LaInH6 in R-3m, #166, in the LaRhH6 lattice by r2SCAN → density of electronic states g(E) within roughly 0.2 eV on either side of the Fermi level 0.067 states/eV per atom
BaPd2Zn in Pmmn, #59 by PBEsol (remark: doubtful) → density of electronic states g(E) within roughly 0.2 eV on either side of the Fermi level 0.401 states/eV per atom
Ag7Zn3 in C2/m, #12, -1% (001) biaxial strain by r2SCAN → density of electronic states g(E) within roughly 0.2 eV on either side of the Fermi level 0.234 states/eV per atom, total energy per atom referenced to zero strain 0.811 meV per atom, average of the two in-plane principal stresses (tension taken as positive) -1.070 GPa
Pd2HfGe2 in I4/mmm, #139, in the Co2HfGe2 lattice by LDA → density of electronic states g(E) within roughly 0.2 eV on either side of the Fermi level 0.468 states/eV per atom